DFT results

LAK on r2SCAN geometries predicts that an O atom (bonded to 1 In, 1 Ga and 2 Zn; 3.78 Å from the defect) at interstitial H (charge +1; as a hydroxyl; nearest metals Zn at 2.4 Å, Zn at 2.5 Å, Zn at 2.7 Å, In at 3.1 Å and Ga at 3.4 Å) in low-density amorphous InGaZnO4 (5.53 g/cm³) (remark: such values missed their lab check; a learned potential made the glass; includes a lasting rearrangement of the glass; the sign means little, as η is near 1) has a ¹⁷O QCC (C_Q) of -2.83 MHz.